Calculated properties

- Na2GeSe3 in P21/c, no. 14: DFT (r2SCAN) net magnetic moment μ 0.0 Bohr magnetons per atom
- Rh2Se9Cl6 in I41/a, no. 88: r2SCAN+rVV10 net magnetic moment μ 0.0 Bohr magnetons per atom
- palladium gold oxide PdAuO2 in C2/m, no. 12: DFT (r2SCAN) net magnetic moment μ 0.0 Bohr magnetons per atom
- Mg2ZnSeS2 in Cmc21: HSE06+D3 net magnetic moment μ 0.0 Bohr magnetons per atom
- CdGaSbS in Pmn21, no. 31: r2SCAN+rVV10 net magnetic moment μ 0.0 Bohr magnetons per atom
- Fe-Pd compound Fe5Pd7 in P4/mmm, no. 123: DFT (PBEsol) net magnetic moment μ 1.4 Bohr magnetons per atom
- manganese platinum antimonide MnPt6Sb in P4/mmm, no. 123: DFT (r2SCAN) net magnetic moment μ 0.0 Bohr magnetons per atom
- Mg-Ag-Ga compound Mg7Ag12Ga in R3m, no. 160: DFT (r2SCAN) net magnetic moment μ 0.0 Bohr magnetons per atom
- Y3Ga5 in Pnma: r2SCAN+rVV10 net magnetic moment μ 0.0 Bohr magnetons per atom
- 6H-RbMgCl3: r2SCAN+rVV10 net magnetic moment μ 0.0 Bohr magnetons per atom
- Ag2InAlO4 in P-3m1: DFT (r2SCAN) net magnetic moment μ 0.0 Bohr magnetons per atom
- RbTa(PO4)2 in C2/m, no. 12: DFT (r2SCAN) net magnetic moment μ 0.0 Bohr magnetons per atom
- Ni(ClO4)2 in R-3, no. 148: r2SCAN+U (remark: the magnetic order is undecided) net magnetic moment μ 0.2 Bohr magnetons per atom
- Yb-Ni compound YbNi5 in P6/mmm, no. 191: DFT (r2SCAN) (remark: the magnetic order is undecided) net magnetic moment μ 0.5 Bohr magnetons per atom; vs measured: saturation moment per atom = 0.6 μB (CaCu5 type, along c, saturation moment per rare earth ion, Ni non-magnetic)
- KAg7B24O40 in P1, no. 1: r2SCANh net magnetic moment μ 0.0 Bohr magnetons per atom
- MnFeGa2 in I4/mmm: DFT (r2SCAN) net magnetic moment μ 0.0 Bohr magnetons per atom
- CuCrAs2Se6 in C2, no. 5: r2SCAN+rVV10 (remark: the magnetic order is undecided) net magnetic moment μ 0.3 Bohr magnetons per atom
- terbium nickel phosphide TbNiP2 in I-4m2, no. 119: DFT (r2SCAN) (remark: 4f moments left out) net magnetic moment μ 0.0 Bohr magnetons per atom
- Y-Rh-Pd-Sn compound Y7RhPd40Sn8 in I4/mmm, no. 139: DFT (r2SCAN) net magnetic moment μ 0.0 Bohr magnetons per atom
- Rb2HgGeTe4 in I-42m: r2SCAN+rVV10 net magnetic moment μ 0.0 Bohr magnetons per atom
- Y8Sc7CrO24 in P-1: r2SCAN0 (remark: the magnetic order is undecided) net magnetic moment μ 0.1 Bohr magnetons per atom
- Ca2(O2)F2 in P-3m1, no. 164: r2SCAN+rVV10 net magnetic moment μ 0.0 Bohr magnetons per atom
- Pd8Zn2Sb in C2/m: DFT (r2SCAN) net magnetic moment μ 0.0 Bohr magnetons per atom
- Gd-Mg-Co compound Gd2MgCo2 in Cmmm, no. 65: DFT (r2SCAN) net magnetic moment μ 2.6 Bohr magnetons per atom
- yttrium bismuth molybdenum oxide Y35BiMo6O72 in P1, no. 1: DFT (r2SCAN) net magnetic moment μ 0.0 Bohr magnetons per atom
- Pt31MoS32 in Imm2: DFT (r2SCAN) net magnetic moment μ 0.0 Bohr magnetons per atom
- ScCrO3 in R-3: DFT (r2SCAN) net magnetic moment μ 0.0 Bohr magnetons per atom
- La-Ga compound LaGa in C2/m, no. 12: r2SCAN+rVV10 net magnetic moment μ 0.0 Bohr magnetons per atom
- strontium bismuth tantalum oxide Sr8Bi11TaO38 in P2, no. 3: r2SCANh net magnetic moment μ 0.0 Bohr magnetons per atom
- Ba3Zn3(TeO6)(PO4)2 in P321, no. 150: r2SCAN+rVV10 net magnetic moment μ 0.0 Bohr magnetons per atom
- Ca-Sn compound Ca3Sn in Pm-3m, no. 221: DFT (r2SCAN) net magnetic moment μ 0.0 Bohr magnetons per atom
- Li2LaGe2 in I4/mmm: DFT (r2SCAN) net magnetic moment μ 0.0 Bohr magnetons per atom